DFT results

Ni3Zr7 [P63mc, no. 186] by r²SCAN => plasma frequency ωp 1.48 eV, Fermi velocity vF (rms) 1.21 ×10⁵ m/s, bulk resistivity × electron mean free path 30.0 ×10⁻¹⁶ Ω m², min. plasma freq. 1.43 eV, maximum plasma frequency 1.50 eV, ρλ product along the best axis 29.0 ×10⁻¹⁶ Ω m²
Tl2ReBr6 [Fm-3m] by r2SCAN+rVV10 => electron effective mass m* 1.30 m₀
LaK3Ge2O7 [P63/mmc, no. 194] by r²SCAN => average net Bader charge per K atom 0.87 e, average net Bader charge per La atom 2.20 e, average net Bader charge per Ge atom 2.45 e, average net Bader charge per O atom -1.39 e
Hf4GeP [P4/mcc] by r²SCAN => interband contribution to ε2 at 0.5 eV 48, interband contribution to ε2 at 0.75 eV 28, interband contribution to ε2 at 1 eV 24, interband contribution to ε2 at 1.25 eV 23, interband contribution to ε2 at 1.5 eV 22, interband contribution to ε2 at 2 eV 21
Ni12Ho2P7 [P-6, no. 174] by r²SCAN (remark: 4f levels left out) => calculated Eg 0.0 eV
RbKAg2Po2 [P-3m1] by r2SCAN+rVV10 => formation energy -0.6 eV atom⁻¹
PdRh3Ba8 [R-3m, no. 166] by r2SCAN+rVV10 => minimum barium–rhodium bond distance d_min 3.03 Å, minimum barium–palladium bond distance d_min 3.13 Å
Ta2Sb2S7 [Imm2, no. 44] by HSE06 => calculated Eg 0.7 eV